First-principles data

bare non-crystalline HfO2, surface Hf atom (bonded to 5 O, and to O of the adsorbate; 1.9 Å below the adsorbate-free surface's top heavy atom) beside reacted H2O (split into OH (on Hf) and H (on O)), at a coverage of 0.84/nm²; PBEsol ΔSCF on r²SCAN+rVV10 geometries (remark: its lab check passed, but had no case like this; one small patch, and a learned potential made the glass; other products may be lower; less sure for a transition metal in a compound); binding energy offset of the hafnium 4f7/2 photoemission peak from the substrate's own peak -0.10 eV